Calculated properties

According to DFT (r2SCAN), Sr7SnN6 (space group Pbcn) has a net magnetic moment of 0.0 μB/atom. According to DFT (r2SCAN), Cu1 Ni2 P2 (space group No. 63) has a net magnetic moment of 0.0 μB/atom. According to r²SCAN+rVV10, Ru2 Si1 Ti1 (space group No. 225) has a net magnetic moment of 0.0 μB/atom. According to r²SCAN+rVV10, As2 Si1 Te4 (space group No. 166) has a net magnetic moment of 0.0 μB/atom. At the r²SCAN0 level, Hf2TiO6 (space group P21/c) shows a net magnetic moment of 0.0 μB/atom. According to r²SCAN+rVV10, Be2 Hg1 Te4 Zn1 (space group No. 17) has a net magnetic moment of 0.0 μB/atom. At the r²SCAN+rVV10 level, Al2 As2 In1 Sb1 (space group No. 36) shows a net magnetic moment of 0.0 μB/atom. At the DFT (r2SCAN) level, In2 Mo15 V2 (space group No. 123) shows a net magnetic moment of 0.0 μB/atom. According to DFT (r2SCAN), H2 N6 Ti5 (space group No. 166) has a net magnetic moment of 0.0 μB/atom. At the DFT (r2SCAN) level, Al1 Fe1 Ga1 (space group No. 107) shows a net magnetic moment of 0.0 μB/atom. At the hybrid DFT (HSE06) level, Pd1 Se1 (space group No. 131) shows a net magnetic moment of 0.0 μB/atom. According to r²SCAN+rVV10, Co4 Ga3 Sn1 (space group No. 229) (remark: the magnetic order is undecided) has a net magnetic moment of 0.3 μB/atom. At the DFT (r2SCAN) level, Ni5Pt4 (space group C2/m) (remark: the magnetic order is undecided) shows a net magnetic moment of 0.6 μB/atom. At the r²SCAN+rVV10 level, Cu3 Te4 Ti1 (space group No. 215) shows a net magnetic moment of 0.0 μB/atom. At the DFT (r2SCAN) level, Ga1 La7 N4 (space group No. 123) shows a net magnetic moment of 0.0 μB/atom. At the DFT (r2SCAN) level, Sr7Pt7ScGaF48 (space group P1) shows a net magnetic moment of 0.0 μB/atom.